We ran HSE06 ΔSCF on r2SCAN+rVV10 geometries on a surface O atom (bonded to 3 La, and to Hf of the adsorbate; 0.2 Å above the adsorbate-free surface's top heavy atom) beside intact adsorbed Hf(NMe2)4 on bare hexagonal La2O3(0001) (coverage 0.83 per nm²) (remark: its lab check passed, but had no case like this; a little less sure, as it converged slowly) and found that its O 1s binding energy (referenced to the vacuum level of the adsorbate-free surface, calibrated to one measured line) is 533.81 eV.
We ran DFT (r2SCAN) on an O atom (bonded to 1 In and 2 Zn; 2.83 Å from the defect) at an O vacancy holding one H (charge -1; as H on metal; the missing O was bonded to 2 In and 1 Ga; nearest metals Ga at 1.6 Å, In at 1.6 Å, In at 2.8 Å, Ga at 3.2 Å and Zn at 3.5 Å) in amorphous In-Ga-Zn oxide (In:Ga:Zn = 2:1:2) (remark: such values missed their lab check; a learned potential made the glass; it may ionize in a larger cell; metals trap two of the electrons, and in HSE06 such forms are almost never as stable as charge +1) and found that its ¹⁷O quadrupolar coupling constant C_Q is -3.20 MHz and its quadrupole asymmetry parameter η is 0.75.
We ran PBEsol on r2SCAN geometries on tungsten interstitial in amorphous Ni₅₅W₄₅ (largest interstitial voids as initial sites, relaxed, arithmetic mean over sites) (remark: not checked against measurements; a learned potential made the glass) and found that its formation energy in the W-rich limit (bulk W reference) is 1.11 eV and its E_sol(TS) of the lowest-barrier hop, ref. bulk W is 3.14 eV.
When the reaction TiCl4* → TiCl3* + Cl* on Al-terminated γ-TiAl(110) precovered with 3.7 CH3CH(CH2)CH3 per nm² (surface cell area 1.37 nm²) is calculated with optB88-vdW//rev-vdW-DF2 (remark: the same calculation in rev-vdW-DF2 missed its lab check on clean surfaces' barriers; the barrier may be too high, as the path starts above the reactants' lowest state; the surface itself rearranges; the layer rearranges into a higher form than its reference, and a lower one may exist; may include a further rebuilding of the surface), the transition-state destabilization relative to the clean surface, both energies referenced to the gas (positive = less stable) is 1.38 eV.
When gaseous WCl5(py)⁻ (triplet, anion of: pentachloro(pyridine)tungsten) is calculated with ωB97X-D3(BJ), the zero-point energy correction is 2.667 eV.
We ran DFT (r2SCAN) on polar orthorhombic (Pca21) ZrO₂ with Sr on 3.12% of the cation sites and Ta on 6.25% of the cation sites (0 GPa, one Zr₂₉Ta₂SrO₆₄ quasirandom supercell, spatially uniform +P to −P switching, tetragonal pathway) (remark: not checked against measurements) and found that its activation barrier for ferroelectric switching is 40.1 meV per formula unit, its energy offset of the reversed-polarization state from the starting state, without dopant migration is -5.0 meV per formula unit and its P_s along c (ΔP/2) is 51.3 μC/cm2.
When H₂* dissociation to 2 H* on NiAl(110) (Al/Ni termination, 14.9 H/nm² precoverage) (surface cell area 0.94 nm²) is calculated with harmonic transition-state theory on RPBE//rev-vdW-DF2 (remark: DFT didn't follow the whole path), the lg(k_fwd/s⁻¹) at 200 °C is 4.8, the lg(k_fwd/s⁻¹) at 300 °C is 5.7, the lg(k_fwd/s⁻¹) at 400 °C is 6.4 and the log10 of the probability of reaction per impinging gas molecule at 300 °C, provided the layer does not block it is -5.6.
When Pd_{Al} in α-aluminum(III) oxide (R3̄c, rhombohedral) (charge 0, spin 1/2, about C1 symmetry, nucleus: Pd with 6 O at 1.98 to 2.14 Å, part of the defect and with the most spin) is calculated with PBEsol on HSE06 geometries, the spin density integrated over the atom's Voronoi cell is 0.562 electrons.
We ran r2SCAN+rVV10//rev-vdW-DF2 on SiCl₂CH₃ adsorbed on the Si-terminated Mo₅Si₃(110) surface (remark: the same calculation in rev-vdW-DF2 missed its lab check) and found that its formation energy (gas-phase reference states: CH₄, SiH₄, HCl, H₂) is -2.58 eV.
We ran RPBE//rev-vdW-DF2 on the reaction NH3* → NH2* + H* on Ru(0001) precovered with 6.9 CH3 per nm² (1.02 nm² cell) and found that its activation energy from the adsorbed reactant is 1.24 eV, its reverse activation energy relative to the separately adsorbed products is 0.86 eV, its apparent activation barrier, referenced to the gas-phase reactant is 1.10 eV and its transition-state destabilization relative to the clean surface, both energies referenced to the gas (positive = less stable) is 0.38 eV.
When the AbC BcA-stacked SnSSe/ZrS₂ heterobilayer with SnSSe on top, ordered S-Sn-Se from the bottom (stacking listed bottom to top, anions in uppercase, layers strained to a common in-plane lattice constant) is calculated with rev-vdW-DF2 (remark: not checked against measurements), the potential step ΔV (upper minus lower vacuum) is 253.0 mV, the interlayer shear frequency ω_S in the rigid-layer model is 13.9 cm^-1 and the layer-breathing phonon frequency with the layers treated as rigid is 33.9 cm^-1.
When the aqueous conversion of [Ce(C3H3O4)(H2O)7]³⁺ (tricapped trigonal prismatic, singlet, ligand bound by 2 carboxyl O, protonated at carboxyl O) to [Ce(C3H3O4)(H2O)8]³⁺ (tricapped trigonal prismatic, singlet, ligand bound by 1 carboxyl O, protonated at carboxyl O) (balanced by liquid water; ligand, in any protonation state: malonate) is calculated with r2SCAN-D4/SMD//B3LYP-D4 with no outer waters (remark: not checked against measurements), the standard-state Gibbs free energy change (25 °C) is 2.8 kJ/mol.